Calculations on CuScOS [#166] with r²SCAN yield a nearest neighbours (Sc–O) of 2.09 Å and a nearest neighbours (Cu–S) of 2.31 Å. With r²SCAN, we obtain for Rb2ZrF6 [#164] a nearest neighbours (Zr–F) of 2.02 Å and a nearest neighbours (Rb–F) of 2.89 Å. Calculations on EuBiO2I [#11] with r²SCAN yield a nearest neighbours (Bi–O) of 2.12 Å, a nearest neighbours (Eu–O) of 2.42 Å and a nearest neighbours (Eu–I) of 3.37 Å. Calculations on Ti3ZnC2 MAX phase with r²SCAN yield a nearest neighbours (Ti–C) of 2.07 Å and a nearest neighbours (Ti–Zn) of 2.87 Å. Calculations on Sc2Ni2In [#65] with r²SCAN yield a nearest neighbours (Ni–Ni) of 2.39 Å, a nearest neighbours (Sc–Ni) of 2.63 Å and a nearest neighbours (Ni–In) of 2.71 Å. With r2SCAN+rVV10, we obtain for Sr2BiSe4 [#55] a nearest neighbours (Bi–Se) of 2.81 Å and a nearest neighbours (Sr–Se) of 3.08 Å. Calculations on Ca7H12I2 [P-6] with r²SCAN yield a nearest neighbours (Ca–H) of 2.22 Å, a nearest neighbours (Ca–I) of 3.15 Å and a nearest neighbours (H–I) of 3.17 Å. Calculations on UI2Br4 [#2] with r2SCAN+rVV10 yield a nearest neighbours (U–Br) of 2.63 Å and a nearest neighbours (U–I) of 2.85 Å. With r2SCAN+rVV10, we obtain for C17H14CoN2O4 [#2] a nearest neighbours (H–C) of 1.08 Å, a nearest neighbours (C–O) of 1.26 Å, a nearest neighbours (N–C) of 1.33 Å, a nearest neighbours (C–C) of 1.36 Å and a nearest neighbours (N–Co) of 2.07 Å. Calculations on Ag2CuF4 [#65] with r2SCAN+U yield a nearest neighbours (Cu–F) of 1.89 Å and a nearest neighbours (Ag–F) of 2.37 Å. Calculations on YPdCu2Ga4 [R-3m] with r²SCAN yield a nearest neighbours (Cu–Ga) of 2.49 Å, a nearest neighbours (Pd–Ga) of 2.64 Å and a nearest neighbours (Y–Ga) of 2.98 Å. With r²SCAN, we obtain for Ti4Fe3Pt [P4/mmm] a nearest neighbours (Ti–Fe) of 2.60 Å and a nearest neighbours (Ti–Pt) of 2.67 Å. Calculations on C16H14Cu2I2S2 [#2] with r2SCAN+rVV10 yield a nearest neighbours (C–H) of 1.08 Å, a nearest neighbours (C–C) of 1.21 Å, a nearest neighbours (C–S) of 1.77 Å, a nearest neighbours (Cu–S) of 2.27 Å and a nearest neighbours (Cu–I) of 2.60 Å. With r2SCAN+rVV10, we obtain for C18H10BrFNNiS10 [#1] a nearest neighbours (Ni–S) of 2.14 Å. Calculations on PbCu2(TeO3)2Cl2 [P21] with r2SCAN+U yield a nearest neighbours (Te–O) of 1.87 Å, a nearest neighbours (Cu–O) of 1.92 Å, a nearest neighbours (Cu–Cl) of 2.31 Å and a nearest neighbours (Pb–O) of 2.46 Å. With r²SCAN, we obtain for YMg8Pd4 [#139] a nearest neighbours (Mg–Pd) of 2.74 Å and a nearest neighbours (Y–Mg) of 3.14 Å.